{"compound": "MgMnNi4Au2N2", "space_group": "No. 139", "method": "WC", "remark": "not the ground state", "density of electronic states g(E) within roughly 0.4 eV on either side of the Fermi level [states/eV per atom]": 0.612, "spin polarization ratio near the Fermi energy [%]": -10.06, "largest atomic spin magnetic moment [μB]": 3.051}
{"compound": "La2RhPtGa6", "space_group": "Amm2", "method": "optPBE-vdW", "density of electronic states g(E) within roughly 0.4 eV on either side of the Fermi level [states/eV per atom]": 0.523}
{"compound": "CoNi2Ga", "space_group": "P4/mmm", "method": "WC", "density of electronic states g(E) within roughly 0.4 eV on either side of the Fermi level [states/eV per atom]": 1.196, "spin polarization ratio near the Fermi energy [%]": -64.61, "largest atomic spin magnetic moment [μB]": 1.299}
{"compound": "VW", "space_group": "No. 221", "method": "DFT-HSE06", "density of electronic states g(E) within roughly 0.4 eV on either side of the Fermi level [states/eV per atom]": 0.737}
{"compound": "ZrTaSi", "space_group": "No. 139", "method": "DFT-PBEsol", "remark": "doubtful: it relaxed to a cell whose proportions differ from the given one's by over 8%", "density of electronic states g(E) within roughly 0.4 eV on either side of the Fermi level [states/eV per atom]": 0.507, "highest Γ-point phonon frequency of the simulation cell [cm-1]": 358.5}
{"compound": "RhPt2Al3", "space_group": "No. 123", "method": "DFT-PBEsol", "density of electronic states g(E) within roughly 0.4 eV on either side of the Fermi level [states/eV per atom]": 0.388}
{"compound": "V3PdCu", "space_group": "No. 42", "method": "AM05", "density of electronic states g(E) within roughly 0.4 eV on either side of the Fermi level [states/eV per atom]": 0.937}
{"compound": "B2 ScRu", "space_group": "Pm-3m", "method": "HSE12s", "density of electronic states g(E) within roughly 0.4 eV on either side of the Fermi level [states/eV per atom]": 0.504}
{"compound": "BaCaGa", "space_group": "No. 2", "method": "BEEF-vdW", "density of electronic states g(E) within roughly 0.4 eV on either side of the Fermi level [states/eV per atom]": 0.804}
{"compound": "In3Ga3As2Bi4", "space_group": "No. 25", "system": "on the lattice of In3Ga3As2Sb4", "method": "DFT-r2SCAN", "density of electronic states g(E) within roughly 0.4 eV on either side of the Fermi level [states/eV per atom]": 0.077}
{"compound": "BaSr3Ni4Si4", "space_group": "No. 107", "system": "at 3 GPa", "method": "DFT-r2SCAN", "density of electronic states g(E) within roughly 0.4 eV on either side of the Fermi level [states/eV per atom]": 0.667}
{"compound": "LiNiO2 (lithium nickelate)", "space_group": "No. 14", "method": "optB86b-vdW", "density of electronic states g(E) within roughly 0.4 eV on either side of the Fermi level [states/eV per atom]": 0.287, "spin polarization ratio near the Fermi energy [%]": 67.55, "largest atomic spin magnetic moment [μB]": 0.707}
{"compound": "W2Ti4C5Si", "space_group": "No. 156", "system": "on the lattice of W2Mo4C5Si", "method": "DFT-r2SCAN", "density of electronic states g(E) within roughly 0.4 eV on either side of the Fermi level [states/eV per atom]": 0.482}
{"compound": "1T-palladium disulfide", "method": "DFT (LDA)", "density of electronic states g(E) within roughly 0.4 eV on either side of the Fermi level [states/eV per atom]": 0.345}
{"compound": "HfTiTa6Si4", "space_group": "No. 38", "method": "mBEEF", "density of electronic states g(E) within roughly 0.4 eV on either side of the Fermi level [states/eV per atom]": 0.559, "excess enthalpy over a mechanical mixture of Fmm2 HfTa3Si2 and Fmm2 TiTa3Si2 [meV/atom]": 0.380}
{"compound": "FePd3", "space_group": "No. 166", "observed": "FePd3 (Cu3Au type, Pm-3m): ordered moment 2.72 μB (for Fe, ordered state)", "method": "rSCAN", "density of electronic states g(E) within roughly 0.4 eV on either side of the Fermi level [states/eV per atom]": 0.768, "spin polarization ratio near the Fermi energy [%]": -48.75, "largest atomic spin magnetic moment [μB]": 3.503}
{"compound": "Rb2AuBr3Cl", "space_group": "Amm2", "method": "AM05", "density of electronic states g(E) within roughly 0.4 eV on either side of the Fermi level [states/eV per atom]": 0.332}
{"compound": "Ba3SrCo2Pd2N2", "space_group": "Fmmm", "method": "DFT (LDA)", "density of electronic states g(E) within roughly 0.4 eV on either side of the Fermi level [states/eV per atom]": 0.503}
{"compound": "Pt5Ag4", "space_group": "I4/mmm", "method": "LAK", "density of electronic states g(E) within roughly 0.4 eV on either side of the Fermi level [states/eV per atom]": 0.613}
{"compound": "TiRe3S6Te2", "space_group": "No. 156", "method": "r2SCAN+D3(BJ)+SOC", "density of electronic states g(E) within roughly 0.4 eV on either side of the Fermi level [states/eV per atom]": 0.610, "largest atomic spin magnetic moment [μB]": 0.476, "highest atom-resolved orbital moment m_L in absolute value [μB]": 0.133}
{"compound": "Zr5VC2N4", "space_group": "P-6m2", "method": "DFT-PBEsol", "density of electronic states g(E) within roughly 0.4 eV on either side of the Fermi level [states/eV per atom]": 0.297, "G_VRH [GPa]": 138.4, "E_Hill [GPa]": 351.3, "C11 [GPa]": 466.1, "C12 [GPa]": 150.8, "C13 [GPa]": 124.8}
{"compound": "ZrTi5C6", "space_group": "P-3m1", "method": "MS-B86bl", "density of electronic states g(E) within roughly 0.4 eV on either side of the Fermi level [states/eV per atom]": 0.147}
{"compound": "ScPtNiIn", "space_group": "No. 119", "method": "optPBE-vdW", "density of electronic states g(E) within roughly 0.4 eV on either side of the Fermi level [states/eV per atom]": 0.613}
{"compound": "Ti2MoTe6", "space_group": "No. 12", "method": "vdW-DF-C09", "density of electronic states g(E) within roughly 0.4 eV on either side of the Fermi level [states/eV per atom]": 0.649}